| compound | space group | case | theory | calculated band gap E$_{g}$ [eV] | lab value |
|---|---|---|---|---|---|
| ordered Cd$_{0.25}$Hg$_{0.25}$Zn$_{0.5}$S | R3m | - | PBEsol+U | 0.8 | - |
| In$_{2}$AgZr | P4/mmm | - | TM | 0.0 | - |
| indium orthotantalate | C2/m | -0.75% uniaxial strain along [010] | RS-DDH | 6.0 | - |
| Pb$_{5}$Mg$_{2}$Se$_{2}$Te$_{5}$ | R3m | - | B1WC | 0.9 | - |
| AgVSi$_{2}$ | P4/mmm | - | GGA-PBEsol | 0.0 | - |
| Pd$_{2}$PtZr | P4/mmm | - | HSE12 | 0.0 | - |
| dicalcium stannate | Pnma | - | r²SCAN | 3.1 | Ca2SnO4 (Pbam): band gap 5.05 eV |
| WKCsO$_{2}$F$_{4}$ | Cm | - | HSE06 | 4.6 | - |
| TaKAs$_{2}$ | I-42d | +1.6% biaxial strain in the (001) plane | r²SCAN | 0.9 | - |
| La2Ru4ZnSn3 | P-4m2 | on the lattice of La2Ru4ZnGe3 | r²SCAN | 0.0 | - |
| Au$_{2}$ZrSr | P4/mmm | - | MS0 | 0.0 | - |
| SiS2 | C2221 | - | GW (G₀W₀@PBEsol) | 4.0 | - |
| Ba2SrCaAg | P4/mmm | - | LDA (VWN) | 0.0 | - |
| AlSCl | P3m1 | - | HSE06+D3 | 5.0 | - |
| ScNiAs | F-43m | - | M06-HF | 4.0 | - |
| Ti$_{6}$Cd$_{2}$LiC$_{3}$ | Cm | - | AM05 | 0.0 | - |